First-principles data

According to RPBE ΔSCF on r²SCAN+rVV10 geometries, a C atom (in C2H6N; bonded to 3 H and N; C-N 1.45 Å) of the adsorbed product of the step Ta(NMe2)5 → Ta(NMe2)4* + NMe2* on bare Ru(0001) slab (coverage = 0.99/nm2) (remark: not checked against measurements; the product may have lower forms) has a C 1s binding energy plus the adsorbate-free surface's work function, minus the 1s binding energy of C bonded to 3 H and N in gas-phase Ta(NMe2)5 of -0.03 eV.

According to r²SCAN ΔSCF on r²SCAN+rVV10 geometries, a C atom (bonded to 3 H and C; 2.4 Å above the adsorbate-free surface's top heavy atom) of intact adsorbed C2H6 on Ir(111), with a quarter layer of O in fcc hollows (2×2) (coverage 0.98 per nm²) (remark: not checked against measurements) has a C 1s binding energy shift with respect to C bound to 3 H and another C in gaseous C2H6 (adsorbate-free surface's work function added) of -1.14 eV, an initial-state contribution to the C 1s core-level shift relative to C bonded to 3 H and C in gas-phase C2H6 (work function of the adsorbate-free surface added) of 0.83 eV and a final-state part of ΔBE(C 1s) vs. C bonded to 3 H and C in C2H6(g) (work function Φ of the adsorbate-free surface added) of -1.97 eV.

At the PBEsol ΔSCF on r²SCAN+rVV10 geometries level, a C atom (in C9H23Al2O2; bonded to 3 H and Al; one of 3 alike) of the adsorbed product of the step O-SiMe3* + [AlMe2(OiPr)]2 → O-Al2Me3(OiPr)2* + SiMe4 (earlier: SiMe3(NMe2) binds at O-H and loses NMe2 as HNMe2) on OH-terminated α-cristobalite SiO2(101) bearing 4.9 single Si–OH groups per square nanometer (coverage = 0.61/nm2) (remark: not checked against measurements; the product may have lower forms) shows a core-level C 1s binding-energy shift (relative to C bonded to 3 H and Al in gaseous [AlMe2(OiPr)]2) of -0.01 eV.

According to PBEsol ΔSCF on r²SCAN+rVV10 geometries, a C atom (in C5MoO5; bonded to O and Mo, and to 3 Mo of the surface; one of 3 alike) of the adsorbed product of the step Mo(CO)6 → Mo(CO)5* + CO* on bare Mo(110) slab (coverage = 0.89/nm2) (remark: not checked against measurements; the product may have lower forms) has a chemical shift ΔE_b of the C 1s photoelectron line after adding the work function of the surface without adsorbates, taking C attached to O and Mo in gas-phase Mo hexacarbonyl as zero of -3.83 eV.

At the r²SCAN ΔSCF on r²SCAN+rVV10 geometries level, a C atom (bonded to 3 H and S) of intact adsorbed MeSH on clean (110) surface of NiAl (coverage = 1.08/nm2) (remark: not checked against measurements) shows a core-level C 1s binding-energy shift (relative to C bonded to 3 H and S in gaseous MeSH, after adding the adsorbate-free surface's work function) of -1.51 eV, an initial-state part of the C 1s shift (relative to C bonded to 3 H and S in gaseous MeSH, after adding the adsorbate-free surface's work function) of 1.19 eV and a final-state (screening) part of the C 1s shift (relative to C bonded to 3 H and S in gaseous MeSH, after adding the adsorbate-free surface's work function) of -2.70 eV.

According to r²SCAN ΔSCF on r²SCAN+rVV10 geometries, a C atom (bonded to 3 H and C; one of 3 alike) of intact adsorbed AlEt3 on amorphous HfO2 with 6.7 OH per nm² (coverage 0.84 per nm²) (remark: not checked against measurements; one small patch, and a learned potential made the glass) has a C 1s chemical shift ΔE_b against C with 3 H and one C as neighbours in a free triethylaluminium (TEAl) molecule of -1.63 eV, an initial-state part of the C 1s shift (relative to C bonded to 3 H and C in gaseous AlEt3) of -0.58 eV and a final-state (screening) part of the C 1s shift (relative to C bonded to 3 H and C in gaseous AlEt3) of -1.05 eV.

According to PBEsol ΔSCF on r²SCAN+rVV10 geometries, a C atom (bonded to 3 H and C; C-C 1.52 Å) of intact adsorbed acetylacetone (enol) on bare (0001)-oriented β-Si3N4 surface (coverage = 0.67/nm2) (remark: not checked against measurements; the surface is metastable, as it has a lower form; at best metastable, as a reacted form is lower) has a C 1s core-level shift (CLS) referenced to the C atom bonded to 3 H and one C, 1.49 Å from the adjacent heavy atom, in an isolated acetylacetone molecule of -0.48 eV.

At the r²SCAN ΔSCF on r²SCAN+rVV10 geometries level, a C atom (in C2H6Al; bonded to 3 H and Al; one of 2 alike) of reacted AlMe3 (split into C2H7AlO (with OH from the slab, on O) and CH3 (on Si)) on (2×1)-reconstructed Si(100) surface with one Si–OH and one Si–H per dimer, all Si–OH on the same side of the row (coverage = 0.85/nm2) (remark: not checked against measurements; other products may be lower) shows a ΔE_B(C 1s) relative to gaseous Me3Al (reference C bound to 3 H and Al) of -1.45 eV, a C 1s core-level shift in the initial-state approximation, referenced to C bonded to 3 H and Al in gaseous Al(CH3)3 of -0.35 eV and a final-state (screening) part of the C 1s shift (relative to C bonded to 3 H and Al in gaseous AlMe3) of -1.10 eV.

At the PBEsol ΔSCF on r²SCAN+rVV10 geometries level, a C atom (in C4H10Al; bonded to 3 H and C; one of 2 alike) of the adsorbed product of the step O-H* + AlEt3 → O-AlEt2* + C2H6 on hydroxylated α-Al2O3(0001), with 15.3 bridging OH per nm² (coverage 0.73 per nm²) (remark: not checked against measurements; the product may have lower forms) shows a C 1s chemical shift ΔE_b against C with 3 H and one C as neighbours in a free triethylaluminium (TEAl) molecule of -1.58 eV.

At the r²SCAN ΔSCF on r²SCAN+rVV10 geometries level, a C atom (bonded to H, 2 C and Ru; one of 5 alike) of intact adsorbed (benzene)(1,3-cyclohexadiene)ruthenium on bare TiN(100) (coverage 0.86 per nm²) (remark: not checked against measurements; partly dissociated, with a bond stretched by over 18%) shows a core-level C 1s binding-energy shift (relative to C bonded to H, 2 C and Ru in gaseous Ru(C6H6)(chd), 1.43, 1.52 and 2.16 Å from its heavy neighbours, after adding the adsorbate-free surface's work function) of -1.93 eV, an initial-state part of the C 1s shift (relative to C bonded to H, 2 C and Ru in gaseous Ru(C6H6)(chd), 1.43, 1.52 and 2.16 Å from its heavy neighbours, after adding the adsorbate-free surface's work function) of 0.17 eV and a final-state (screening) part of the C 1s shift (relative to C bonded to H, 2 C and Ru in gaseous Ru(C6H6)(chd), 1.43, 1.52 and 2.16 Å from its heavy neighbours, after adding the adsorbate-free surface's work function) of -2.10 eV.

At the HSE06 ΔSCF on r²SCAN+rVV10 geometries level, a C atom (in CH3; bonded to 3 H, and to Ge of the surface) of reacted InMe3 (split into C2H6In (on Ge) and CH3 (on Ge)) on p(2×2) asymmetric-dimer reconstruction of clean Ge(100) (coverage = 0.78/nm2) (remark: not checked against measurements; other products may be lower) shows a C 1s core-level shift relative to C bonded to 3 H and In in gas-phase InMe3 of -0.82 eV.

According to PBEsol ΔSCF on r²SCAN+rVV10 geometries, a C atom (in C2CoNO3; bonded to O and Co) of reacted Co(CO)3(NO) (split into C2CoNO3 (on Al and Ru) and CO (on Ru)) on bare RuAl(110) (coverage 1.00 per nm²) (remark: not checked against measurements; other products may be lower) has a C 1s CLS with the bare substrate's work function added, vs. gaseous Co(CO)3(NO) (C site bonded to O and Co) of -3.25 eV.

According to r²SCAN ΔSCF on r²SCAN+rVV10 geometries, a C atom (bonded to 2 H, and to Si and Co of the surface) of intact adsorbed CH2 on bare CoSi2(111), ending in a Si-Co-Si trilayer (coverage 0.91 per nm²) (remark: not checked against measurements) has an E_B(C 1s) + Φ(adsorbate-free surface) − E_B(C 1s of C bonded to 4 H in gas-phase CH4) of -3.15 eV, a C 1s binding-energy shift excluding final-state relaxation, with the pre-adsorption surface work function added (reference: C bonded to 4 H in gas-phase CH4) of 1.47 eV and a C 1s binding-energy shift due to final-state effects, relative to carbon bonded to 4 hydrogen atoms in gaseous CH4, after adding the work function of the surface without adsorbates of -4.62 eV.